Computed values

Cd2Zn3S4Se [I-4m2, no. 119] | MACE-MPA-0+D3(BJ) (machine-learned potential) | mean atomic volume: 22.2 A^3/atom
Sc3IrRuTl [I4/mmm, no. 139] | DFT-r2SCAN | mean atomic volume: 18.6 A^3/atom
CaSnWO6 [P312, no. 149] | DFT-HSE06 | mean atomic volume: 13.5 A^3/atom
Ti6Ga2C [P4/mmm, no. 123], -1% uniaxial strain along [001] | DFT-r2SCAN | mean atomic volume: 15.0 A^3/atom
MoNi5 [Cmmm] | DFT-r2SCAN | mean atomic volume: 11.2 A^3/atom
HfThF8 [I-4m2] | DFT-PBEsol | mean atomic volume: 14.0 A^3/atom
L12 Pt3Ge [Pm-3m, no. 221] | vdW-DF-cx | mean atomic volume: 15.2 A^3/atom
Mg2Cd2SSe3 [P3m1, no. 156], +2% biaxial strain in the (11-20) plane | PET-MAD-S 1.6+D3(BJ) (machine-learned potential) | mean atomic volume: 26.7 A^3/atom